Relaxed structures from a DFT study of Pt on Ga's site in GaAs (F-43m)

They can include metastable forms and reference structures, such as a clean host or a free molecule. Learned potentials proposed many of the starting structures, and made any amorphous part.

A periodic cell (As128Ga127Pt, charge -1), relaxed in r2SCAN:
256
Lattice="-11.3358 11.3358 11.3358 11.3358 -11.3358 11.3358 11.3358 11.3358 -11.3358" pbc="T T T"
As 9.869 12.583 -9.868
Ga 11.37 8.608 -8.525
Ga 8.416 11.342 -8.417
As 7.084 7.099 -7.084
As 12.752 7.124 -7.096
As 9.901 9.929 -7.063
As 7.02 12.766 -7.02
Ga 5.673 5.672 -5.673
Ga 11.344 5.694 -5.68
Ga 8.501 8.506 -5.655
Ga 8.489 14.172 -5.654
Ga 5.625 11.337 -5.625
As 7.096 4.258 -4.259
As 12.75 4.263 -4.258
As 4.246 7.072 -4.246
As 9.921 7.089 -4.244
As 7.071 9.917 -4.238
As 4.219 12.762 -4.219
As 9.913 12.752 -4.241
Ga 2.834 5.638 -2.834
Ga 8.506 5.669 -2.833
Ga 14.169 5.667 -2.829
Ga 5.659 8.494 -2.827
Ga 11.337 8.506 -2.829
Ga 2.813 11.335 -2.813
Ga 8.49 11.34 -2.828
Ga 5.649 14.187 -2.821
Ga 2.812 17.062 -2.811
As 4.24 4.213 -1.416
As 9.922 4.249 -1.417
As 15.579 4.247 -1.415
As 1.412 7.049 -1.411
As 7.077 7.073 -1.414
As 12.753 7.087 -1.413
As 4.238 9.91 -1.411
As 9.912 9.92 -1.414
As 1.407 12.765 -1.407
As 7.07 12.759 -1.412
As 4.234 15.619 -1.412
As 1.402 18.509 -1.402
Pt 0 0.001 0.001
Ga 5.677 0 0
Ga 11.336 0 0
Ga 16.994 0 0
Ga 2.81 2.728 -0.036
Ga 19.862 2.727 0.036
Ga 8.506 2.829 -0.001
Ga 14.165 2.829 0.002
Ga 0 5.606 0
Ga 5.656 5.643 -0.007
Ga 17.016 5.642 0.008
Ga 11.336 5.668 0
Ga 2.823 8.478 -0.002
Ga 8.493 8.498 -0.001
Ga 0 11.336 0
Ga 5.653 11.336 0
Ga 2.824 14.193 0.003
Ga 8.493 14.174 0.002
Ga 0 17.066 0.001
As 7.094 -1.416 1.423
As 12.75 -1.416 1.424
As 18.399 -1.407 1.435
As 4.273 1.408 1.434
As 9.921 1.416 1.424
As 15.577 1.416 1.423
As 1.402 4.162 1.403
As 7.092 4.247 1.415
As 12.749 4.249 1.418
As 18.432 4.212 1.417
As -1.412 7.049 1.412
As 4.234 7.053 1.412
As 9.918 7.087 1.414
As 15.595 7.073 1.415
As 1.407 9.906 1.407
As 7.07 9.913 1.413
As -1.407 12.765 1.407
As 4.238 12.762 1.411
As 9.912 12.751 1.415
As 1.412 15.622 1.412
As -1.403 18.509 1.402
As 1.467 -1.246 1.467
Ga 5.682 -2.836 2.846
Ga 11.337 -2.838 2.843
Ga 16.991 -2.83 2.835
Ga 8.508 -0.004 2.846
Ga 14.164 0.004 2.846
Ga -0.036 2.728 2.811
Ga 5.681 2.83 2.835
Ga 11.334 2.838 2.843
Ga 16.989 2.836 2.846
Ga -2.835 5.638 2.835
Ga 2.811 5.61 2.812
Ga 8.502 5.667 2.83
Ga 14.165 5.669 2.834
Ga -0.003 8.478 2.824
Ga 5.649 8.485 2.821
Ga 11.334 8.507 2.829
Ga -2.814 11.335 2.814
Ga 2.814 11.336 2.814
Ga 8.49 11.332 2.828
Ga 0.002 14.193 2.824
Ga 5.659 14.178 2.828
Ga 2.834 17.034 2.835
Ga -2.812 17.062 2.812
Ga 2.919 -0.003 2.919
As -1.417 4.213 4.241
As -4.247 7.072 4.247
As 1.412 7.053 4.234
As 7.077 7.078 4.24
As 12.75 7.089 4.244
As -1.411 9.91 4.238
As 4.219 9.909 4.22
As 9.913 9.92 4.242
As -4.219 12.762 4.22
As 1.411 12.762 4.238
As 7.071 12.754 4.238
As -1.412 15.619 4.235
As 4.246 15.599 4.247
As 7.096 -4.257 4.259
As 4.314 -1.429 4.315
As 9.923 -1.423 4.266
As 15.574 -1.419 4.265
As 1.434 1.407 4.273
As 7.098 1.418 4.265
As 12.748 1.423 4.266
As 4.251 4.237 4.252
As 9.921 4.263 4.259
As 15.575 4.258 4.259
Ga 2.821 8.485 5.65
Ga -5.626 11.337 5.626
Ga 5.626 11.335 5.626
Ga -2.821 14.187 5.65
Ga 5.673 -5.672 5.674
Ga 8.515 -2.851 5.687
Ga 2.846 -2.836 5.682
Ga 14.163 -2.842 5.677
Ga 0 0 5.678
Ga 5.71 -0.002 5.71
Ga 11.336 0 5.683
Ga 2.835 2.83 5.681
Ga 8.508 2.842 5.677
Ga 14.157 2.851 5.687
Ga -0.008 5.643 5.656
Ga -5.674 5.672 5.673
Ga 5.663 5.664 5.663
Ga 11.328 5.693 5.68
Ga -2.827 8.494 5.659
Ga 8.49 8.5 5.654
Ga 0 11.336 5.654
Ga 2.827 14.178 5.66
Ga 8.501 14.165 5.656
As 7.021 9.906 7.022
As -7.021 12.766 7.021
As 4.259 -4.257 7.097
As 9.924 -4.283 7.102
As 1.423 -1.416 7.095
As 7.116 -1.427 7.117
As 12.746 -1.426 7.098
As 4.264 1.418 7.098
As 9.925 1.426 7.098
As 1.415 4.247 7.092
As -4.259 4.258 7.097
As 7.09 4.264 7.09
As 12.748 4.283 7.102
As -7.084 7.099 7.085
As -1.415 7.073 7.077
As 4.239 7.078 7.077
As 9.919 7.123 7.096
As -4.238 9.917 7.072
As 1.412 9.913 7.07
As 9.902 12.743 7.064
As -1.413 12.759 7.07
As 4.238 12.754 7.072
As 7.084 15.573 7.085
Ga -8.417 11.342 8.417
Ga 8.417 11.331 8.417
Ga 8.524 -5.726 8.525
Ga 5.686 -2.851 8.515
Ga 11.338 -2.857 8.513
Ga 2.845 -0.004 8.508
Ga 8.522 0.001 8.522
Ga -0.002 2.829 8.507
Ga 5.676 2.842 8.509
Ga 11.333 2.857 8.513
Ga -2.834 5.669 8.507
Ga 2.829 5.667 8.503
Ga 8.501 5.698 8.502
Ga -5.655 8.506 8.501
Ga -0.002 8.498 8.493
Ga 5.654 8.5 8.49
Ga 11.3 8.608 8.526
Ga -2.828 11.34 8.491
Ga 2.828 11.332 8.491
Ga -5.654 14.172 8.49
Ga 0.001 14.174 8.493
Ga 5.655 14.166 8.502
As 9.933 -7.174 9.934
As 7.102 -4.283 9.924
As 4.266 -1.423 9.924
As 9.929 -1.43 9.929
As 1.423 1.416 9.922
As 7.098 1.426 9.925
As -1.418 4.249 9.922
As 4.259 4.263 9.922
As 9.924 4.286 9.925
As -4.244 7.088 9.921
As 1.414 7.087 9.918
As 7.096 7.123 9.92
As -7.063 9.929 9.902
As -1.414 9.92 9.913
As 4.241 9.92 9.913
As 9.869 10.089 9.87
As -9.869 12.582 9.87
As 7.063 12.743 9.902
As -4.242 12.752 9.913
As 1.414 12.751 9.913
Ga 8.512 -2.857 11.339
Ga 2.843 -2.838 11.338
Ga 0 0 11.336
Ga 5.682 0 11.336
Ga 2.842 2.838 11.335
Ga 8.512 2.857 11.334
Ga -5.68 5.693 11.344
Ga 0 5.668 11.336
Ga 5.68 5.693 11.329
Ga -2.829 8.506 11.337
Ga 2.829 8.507 11.335
Ga 8.525 8.608 11.301
Ga -8.525 8.608 11.371
As 7.098 -1.426 12.747
As 4.265 1.423 12.749
As 1.417 4.249 12.75
As 7.102 4.283 12.748
As 1.423 -1.416 12.75
As -4.259 4.263 12.751
As -7.096 7.124 12.753
As -1.414 7.087 12.754
As 4.244 7.089 12.751
Ga 5.676 -2.842 14.163
Ga 2.845 0.004 14.164
Ga 0.001 2.829 14.165
Ga 5.686 2.851 14.157
Ga -2.83 5.667 14.17
Ga 2.833 5.669 14.165
As 4.264 -1.419 15.574
As 1.423 1.416 15.578
As -1.415 4.247 15.58
As 4.258 4.258 15.575
As 1.414 7.073 15.595
Ga 2.835 -2.83 16.992
Ga 0 0 16.995
Ga 2.846 2.836 16.99
Ga 0.007 5.642 17.016
As 1.434 -1.407 18.399
As 1.416 4.212 18.432
Ga 0.036 2.727 19.863

A periodic cell (As128Ga127Pt, charge -1), relaxed in HSE06:
256
Lattice="-11.3671 11.3671 11.3671 11.3671 -11.3671 11.3671 11.3671 11.3671 -11.3671" pbc="T T T"
As 9.894 12.604 -9.893
Ga 11.404 8.638 -8.552
Ga 8.436 11.365 -8.436
As 7.103 7.118 -7.103
As 12.786 7.147 -7.118
As 9.929 9.955 -7.079
As 7.04 12.8 -7.04
Ga 5.688 5.687 -5.688
Ga 11.375 5.711 -5.697
Ga 8.524 8.528 -5.669
Ga 8.514 14.21 -5.67
Ga 5.642 11.367 -5.641
As 7.115 4.268 -4.27
As 12.785 4.276 -4.272
As 4.257 7.091 -4.257
As 9.948 7.107 -4.254
As 9.94 12.787 -4.252
As 7.091 9.944 -4.249
As 4.231 12.798 -4.231
Ga 2.842 5.651 -2.841
Ga 8.529 5.683 -2.84
Ga 14.208 5.684 -2.838
Ga 5.674 8.516 -2.835
Ga 11.368 8.53 -2.836
Ga 2.821 11.366 -2.821
Ga 8.513 11.371 -2.835
Ga 5.665 14.226 -2.829
Ga 2.819 17.111 -2.819
As 4.249 4.221 -1.418
As 9.949 4.261 -1.421
As 15.621 4.26 -1.419
As 1.415 7.068 -1.415
As 7.095 7.091 -1.418
As 12.788 7.106 -1.417
As 4.249 9.936 -1.414
As 9.939 9.947 -1.417
As 1.411 12.801 -1.411
As 7.089 12.795 -1.416
As 4.245 15.663 -1.416
As 1.405 18.564 -1.405
Pt 0 -0.001 0
Ga 5.694 0 0
Ga 11.367 0 0
Ga 17.04 0 0
Ga 2.815 2.729 -0.037
Ga 19.92 2.729 0.038
Ga 8.53 2.837 -0.001
Ga 14.203 2.837 0.001
Ga 0 5.619 0
Ga 5.67 5.656 -0.007
Ga 11.367 5.684 0
Ga 17.064 5.656 0.008
Ga 2.831 8.501 -0.002
Ga 8.515 8.521 -0.001
Ga 0 11.367 0
Ga 5.668 11.367 0
Ga 2.831 14.233 0.003
Ga 8.515 14.214 0.002
Ga 0 17.115 0
As 7.115 -1.42 1.427
As 12.785 -1.42 1.429
As 18.447 -1.412 1.438
As 4.288 1.413 1.438
As 9.949 1.42 1.428
As 15.619 1.42 1.427
As 1.405 4.17 1.406
As 18.485 4.22 1.419
As 7.112 4.26 1.419
As 12.784 4.261 1.422
As -1.416 7.068 1.416
As 4.245 7.072 1.417
As 9.946 7.107 1.418
As 15.639 7.091 1.418
As 1.411 9.933 1.411
As 7.089 9.94 1.417
As -1.411 12.801 1.411
As 4.249 12.798 1.415
As 9.939 12.787 1.418
As 1.415 15.666 1.416
As -1.406 18.564 1.406
As 1.474 -1.237 1.474
Ga 17.036 -2.839 2.843
Ga -0.038 2.729 2.815
Ga 5.698 2.839 2.843
Ga 2.819 5.623 2.819
Ga -2.842 5.651 2.842
Ga 8.526 5.684 2.838
Ga 14.205 5.683 2.841
Ga -0.003 8.501 2.831
Ga 5.665 8.508 2.829
Ga 11.366 8.53 2.837
Ga -2.822 11.366 2.822
Ga 2.821 11.368 2.822
Ga 8.513 11.363 2.836
Ga 0.002 14.233 2.831
Ga 5.674 14.218 2.835
Ga -2.819 17.111 2.819
Ga 2.842 17.083 2.842
Ga 5.697 -2.843 2.853
Ga 11.369 -2.847 2.852
Ga 2.931 0.003 2.932
Ga 8.532 -0.004 2.854
Ga 14.202 0.004 2.854
Ga 11.365 2.847 2.852
Ga 17.037 2.843 2.853
As -1.419 4.221 4.25
As 1.416 7.072 4.246
As -1.415 9.937 4.25
As 4.231 9.937 4.232
As -4.232 12.798 4.232
As 1.415 12.798 4.25
As 7.091 12.79 4.249
As -1.416 15.663 4.246
As 7.115 -4.268 4.271
As 4.326 -1.433 4.327
As 9.951 -1.428 4.278
As 15.616 -1.423 4.277
As 1.438 1.413 4.288
As 7.118 1.423 4.277
As 12.783 1.428 4.278
As 4.264 4.249 4.264
As 9.949 4.276 4.272
As 15.619 4.268 4.27
As -4.258 7.091 4.258
As 7.097 7.099 4.252
As 12.786 7.107 4.255
As 9.94 9.947 4.252
As 4.257 15.643 4.258
Ga -5.642 11.367 5.642
Ga 5.641 11.367 5.642
Ga 5.688 -5.687 5.689
Ga 8.538 -2.859 5.702
Ga 14.202 -2.851 5.693
Ga 2.852 -2.843 5.698
Ga 0 0 5.695
Ga 5.725 0 5.726
Ga 11.367 0 5.699
Ga 2.843 2.839 5.698
Ga 8.532 2.851 5.693
Ga 14.196 2.859 5.703
Ga -5.689 5.687 5.689
Ga -0.008 5.656 5.67
Ga 5.679 5.68 5.679
Ga 11.359 5.711 5.697
Ga -2.835 8.516 5.675
Ga 2.829 8.508 5.665
Ga 8.514 8.524 5.67
Ga 0 11.367 5.669
Ga -2.829 14.227 5.665
Ga 2.835 14.218 5.675
Ga 8.524 14.206 5.67
As 7.04 9.934 7.041
As -7.041 12.8 7.041
As 4.27 -4.268 7.116
As 9.951 -4.295 7.122
As 1.426 -1.42 7.115
As 7.135 -1.43 7.136
As 12.782 -1.431 7.118
As 4.276 1.423 7.118
As 9.952 1.431 7.118
As -4.27 4.268 7.116
As 1.419 4.26 7.113
As 7.11 4.276 7.11
As 12.783 4.295 7.122
As -7.103 7.118 7.104
As -1.418 7.092 7.096
As 4.251 7.099 7.097
As 9.948 7.146 7.118
As -4.249 9.944 7.091
As 1.416 9.94 7.089
As -1.416 12.795 7.089
As 4.249 12.79 7.091
As 9.929 12.779 7.08
As 7.103 15.616 7.104
Ga -8.436 11.365 8.436
Ga 8.436 11.369 8.436
Ga 8.548 -5.744 8.549
Ga 5.702 -2.859 8.538
Ga 11.369 -2.866 8.536
Ga 2.854 -0.004 8.532
Ga 8.545 0.001 8.546
Ga -0.001 2.837 8.531
Ga 5.693 2.851 8.532
Ga 11.364 2.866 8.536
Ga -2.841 5.683 8.53
Ga 2.838 5.684 8.527
Ga 8.525 5.716 8.526
Ga -5.669 8.528 8.525
Ga -0.002 8.521 8.516
Ga 5.67 8.524 8.515
Ga -2.835 11.371 8.514
Ga 2.835 11.363 8.514
Ga -5.67 14.21 8.515
Ga 0.002 14.214 8.516
Ga 5.669 14.206 8.525
Ga 11.329 8.638 8.553
As 1.428 1.42 9.95
As -1.422 4.261 9.95
As 4.272 4.276 9.949
As -4.255 7.107 9.948
As 1.417 7.107 9.946
As 7.117 7.146 9.949
As -1.418 9.947 9.939
As 4.252 9.947 9.941
As -7.08 9.955 9.929
As 9.893 10.13 9.893
As -9.893 12.604 9.894
As -4.252 12.787 9.941
As 1.418 12.787 9.939
As 7.08 12.779 9.93
As 9.961 -7.197 9.962
As 7.122 -4.295 9.951
As 4.278 -1.428 9.951
As 9.956 -1.434 9.956
As 7.118 1.431 9.953
As 9.952 4.3 9.952
Ga 8.552 8.638 11.33
Ga 8.536 -2.866 11.37
Ga 2.851 -2.847 11.369
Ga 0 0 11.367
Ga 5.699 0 11.367
Ga 2.851 2.847 11.366
Ga 8.536 2.866 11.365
Ga -5.698 5.711 11.375
Ga 0 5.684 11.367
Ga 5.697 5.711 11.36
Ga -2.837 8.53 11.368
Ga 2.836 8.53 11.367
Ga -8.553 8.638 11.404
As 1.428 -1.42 12.785
As 7.118 -1.431 12.782
As 4.278 1.428 12.784
As -4.272 4.276 12.785
As 1.421 4.261 12.785
As 7.122 4.295 12.784
As -7.118 7.147 12.786
As -1.418 7.107 12.789
As 4.254 7.107 12.786
Ga 5.693 -2.851 14.202
Ga 2.854 0.004 14.203
Ga 0.001 2.837 14.204
Ga 5.702 2.859 14.196
Ga -2.838 5.684 14.208
Ga 2.841 5.684 14.205
As 4.276 -1.423 15.616
As 1.426 1.42 15.619
As -1.419 4.26 15.622
As 4.27 4.268 15.619
As 1.418 7.091 15.639
Ga 2.842 -2.839 17.037
Ga 0 0 17.04
Ga 2.853 2.843 17.037
Ga 0.007 5.656 17.065
As 1.438 -1.412 18.447
As 1.419 4.22 18.485
Ga 0.037 2.729 19.92

A periodic cell (As128Ga127Pt, charge -1, net moment 2 μB), relaxed in HSE06:
256
Lattice="-11.3671 11.3671 11.3671 11.3671 -11.3671 11.3671 11.3671 11.3671 -11.3671" pbc="T T T"
As 12.722 9.873 -9.872
Ga 8.569 11.379 -8.553
Ga 11.379 8.46 -8.459
As 7.108 7.106 -7.105
As 12.799 7.051 -7.051
As 9.947 9.934 -7.101
As 7.12 12.783 -7.113
Ga 5.687 5.688 -5.688
Ga 11.369 5.651 -5.651
Ga 8.527 8.528 -5.681
Ga 14.214 8.515 -5.674
Ga 5.693 11.373 -5.69
Ga 11.365 11.362 -5.69
As 7.105 4.264 -4.264
As 4.268 7.115 -4.269
As 9.946 7.099 -4.258
As 7.105 9.949 -4.261
As 12.788 9.944 -4.262
As 4.265 12.788 -4.265
As 12.792 4.238 -4.238
Ga 5.677 2.847 -2.847
Ga 11.364 2.827 -2.827
Ga 17.064 2.834 -2.834
Ga 8.524 5.683 -2.839
Ga 14.213 5.676 -2.833
Ga 5.685 8.531 -2.843
Ga 11.369 8.523 -2.841
Ga 8.527 11.37 -2.843
Ga 5.681 14.211 -2.841
Ga 2.831 17.059 -2.833
As 7.089 1.419 -1.419
As 12.792 1.414 -1.413
As 18.492 1.421 -1.42
As 4.263 4.272 -1.427
As 9.941 4.257 -1.416
As 15.637 4.257 -1.416
As 7.105 7.108 -1.42
As 12.787 7.1 -1.418
As 4.26 9.947 -1.42
As 9.948 9.947 -1.421
As 7.103 12.789 -1.421
As 4.259 15.631 -1.421
As 1.416 18.479 -1.414
Pt 0.174 0.001 0
Ga 5.652 0 0
Ga 11.363 0 0
Ga 17.073 0 0
Ga 2.805 2.833 -0.046
Ga 8.512 2.838 0
Ga 14.215 2.838 0.005
Ga 5.681 5.686 -0.005
Ga 11.364 5.679 0.002
Ga 2.839 8.524 0
Ga 8.526 8.526 0
Ga 14.209 8.522 0.002
Ga 0.001 11.367 0
Ga 5.683 11.367 0
Ga 2.839 14.21 0.001
Ga 5.68 17.049 0.006
Ga -0.002 17.057 0.005
Ga 2.804 19.902 0.046
As 7.089 -1.419 1.419
As 12.792 -1.414 1.414
As 18.491 -1.421 1.421
As -1.355 1.358 1.359
As 4.213 1.409 1.409
As 9.939 1.42 1.421
As 15.641 1.42 1.42
As 1.416 4.255 1.414
As 7.089 4.256 1.422
As 12.789 4.26 1.422
As -1.42 7.103 1.422
As 4.259 7.103 1.421
As 9.942 7.1 1.422
As 1.419 9.945 1.424
As 7.103 9.945 1.421
As 12.786 9.943 1.422
As -1.42 12.788 1.42
As 4.26 12.787 1.421
As 1.421 15.629 1.424
As 7.105 15.626 1.421
As -1.42 18.468 1.433
As 4.263 18.462 1.427
Ga 5.677 -2.847 2.847
Ga 11.364 -2.827 2.827
Ga 17.064 -2.834 2.834
Ga 2.804 -0.046 2.833
Ga 8.512 0 2.838
Ga 14.215 0.004 2.838
Ga -0.014 2.813 2.813
Ga 5.649 2.824 2.824
Ga 11.363 2.841 2.841
Ga 17.064 2.842 2.842
Ga -2.842 5.679 2.843
Ga 2.831 5.675 2.834
Ga 8.515 5.676 2.84
Ga 14.209 5.683 2.845
Ga -0.004 8.523 2.845
Ga 5.681 8.523 2.842
Ga 11.363 8.523 2.844
Ga -2.841 11.367 2.841
Ga 2.842 11.365 2.845
Ga 8.527 11.364 2.843
Ga 0.001 14.209 2.845
Ga 5.685 14.203 2.843
Ga -2.84 17.048 2.839
Ga 2.847 17.041 2.852
As 12.792 -4.238 4.239
As 7.105 -4.264 4.265
As 4.263 -1.427 4.272
As 9.941 -1.417 4.258
As 15.637 -1.416 4.258
As 1.416 1.414 4.256
As 7.089 1.421 4.256
As 12.789 1.422 4.26
As -1.418 4.254 4.255
As 4.254 4.259 4.259
As 9.943 4.263 4.263
As 15.633 4.262 4.262
As -4.264 7.104 4.264
As 1.42 7.103 4.263
As 7.103 7.103 4.263
As 12.787 7.104 4.265
As -1.425 9.945 4.267
As 4.265 9.946 4.266
As 9.947 9.946 4.265
As 1.42 12.785 4.267
As 7.105 12.785 4.261
As -1.421 15.625 4.268
As 4.268 15.619 4.269
Ga 5.687 -5.688 5.688
Ga 11.369 -5.651 5.651
Ga 8.524 -2.84 5.683
Ga 14.213 -2.833 5.676
Ga 5.68 -0.005 5.686
Ga 11.364 0.002 5.68
Ga -2.842 2.843 5.679
Ga 2.831 2.834 5.676
Ga 8.515 2.84 5.677
Ga 14.209 2.844 5.683
Ga -5.689 5.688 5.688
Ga -0.005 5.679 5.679
Ga 5.678 5.679 5.679
Ga 11.363 5.688 5.688
Ga -2.852 8.527 5.691
Ga 2.842 8.523 5.684
Ga 8.525 8.524 5.688
Ga 14.198 8.533 5.692
Ga -0.003 11.365 5.688
Ga 5.693 11.361 5.691
Ga -2.843 14.207 5.684
Ga 2.846 14.2 5.692
As 7.108 -7.106 7.106
As 12.799 -7.051 7.051
As 4.268 -4.269 7.115
As 9.946 -4.258 7.1
As 7.105 -1.42 7.108
As 12.787 -1.418 7.101
As -1.42 1.421 7.103
As 4.259 1.421 7.103
As 9.942 1.422 7.1
As -4.264 4.264 7.104
As 1.42 4.263 7.103
As 7.103 4.263 7.103
As 12.787 4.264 7.105
As -1.424 7.104 7.104
As 4.266 7.105 7.106
As 9.95 7.113 7.113
As 15.621 7.108 7.108
As -4.278 9.946 7.112
As 1.422 9.945 7.107
As 7.12 9.951 7.114
As -1.426 12.784 7.11
As 4.27 12.783 7.11
Ga 11.38 -8.459 8.46
Ga 8.527 -5.681 8.529
Ga 14.214 -5.674 8.515
Ga 5.685 -2.843 8.531
Ga 11.368 -2.842 8.523
Ga 2.839 0 8.524
Ga 8.526 0 8.526
Ga 14.209 0.002 8.523
Ga -0.004 2.844 8.523
Ga 5.681 2.842 8.523
Ga 11.363 2.844 8.523
Ga -2.852 5.691 8.527
Ga 2.842 5.684 8.523
Ga 8.525 5.688 8.524
Ga -5.718 8.543 8.543
Ga -0.004 8.526 8.526
Ga 5.697 8.525 8.525
Ga -2.855 11.367 8.529
Ga 2.848 11.363 8.529
Ga 11.353 8.554 8.555
Ga 8.57 11.355 8.554
As 12.724 -9.872 9.872
As 9.948 -7.101 9.934
As 7.105 -4.261 9.949
As 12.788 -4.262 9.944
As 4.26 -1.421 9.948
As 9.948 -1.421 9.947
As 1.419 1.424 9.945
As 7.103 1.421 9.946
As 12.786 1.422 9.944
As -1.425 4.267 9.945
As 4.265 4.266 9.946
As 9.947 4.264 9.946
As -4.278 7.112 9.946
As 1.421 7.107 9.945
As -1.428 9.947 9.947
As 4.274 9.947 9.947
As 7.12 7.113 9.952
As -7.154 9.959 9.959
As 10.012 10.008 10.009
Ga 8.57 -8.553 11.38
Ga 5.693 -5.69 11.373
Ga 11.365 -5.69 11.363
Ga 8.527 -2.843 11.37
Ga 0.001 0 11.367
Ga 5.683 0 11.367
Ga -2.841 2.841 11.368
Ga 2.842 2.845 11.366
Ga 8.527 2.843 11.364
Ga -0.003 5.688 11.366
Ga 5.693 5.69 11.361
Ga -2.855 8.529 11.367
Ga 2.848 8.529 11.363
Ga 8.569 8.553 11.355
As 7.12 -7.113 12.783
As 4.265 -4.266 12.789
As 7.103 -1.421 12.789
As -1.42 1.42 12.789
As 4.26 1.42 12.787
As 1.42 4.267 12.785
As 7.105 4.261 12.785
As -1.426 7.11 12.784
As 4.27 7.11 12.783
Ga 5.681 -2.842 14.212
Ga 2.839 0 14.211
Ga 0.001 2.844 14.209
Ga 5.685 2.843 14.204
Ga -2.843 5.684 14.207
Ga 2.846 5.691 14.2
As 4.259 -1.421 15.632
As 1.421 1.424 15.629
As 7.105 1.42 15.626
As -1.422 4.268 15.625
As 4.268 4.269 15.619
Ga 5.681 0.005 17.049
Ga -2.84 2.839 17.049
Ga 2.847 2.852 17.041
Ga -0.002 0.005 17.057
As 1.416 -1.414 18.479
As -1.419 1.433 18.468
As 4.263 1.427 18.462
Ga 2.805 0.046 19.901
